First-principles data

CrPSe<sub>3</sub> (space group C2/m); PBE; largest local moment 2.69 μ_B; saturation magnetisation μ_0M_s 0.00 T; magnitude of the spin polarisation of the Fermi-level density of states 0.0 %; energetic preference for ferromagnetism over the lowest-lying alternative ordering -1 meV per magnetic atom
Fe<sub>3</sub>OCl<sub>6</sub> (space group Amm2); r2SCAN+U+rVV10 (remark: the magnetic order is undecided); largest local moment 3.58 μ_B; saturation magnetisation μ_0M_s 0.20 T; energetic preference for ferromagnetism over the lowest-lying alternative ordering -135.8 meV per magnetic atom